{"formula": "reaction Rh(EtCp)(chd)* + O* → Rh(cyclo[C(CHCH3)CHCHCHCH])(chd)* + OH* on Rh(211) precovered with 7.9 O per nm²", "case": "1.78 nm² cell, chd: 1,3-cyclohexadiene", "xc": "rev-vdW-DF2", "remark": "this method missed its lab check on clean surfaces' barriers; the layer rearranges into a higher form than its reference, and a lower one may exist; an adsorbate's ring lies on the surface, and has nearly left its metal", "activation energy relative to the separately adsorbed reactants [eV]": 1.07}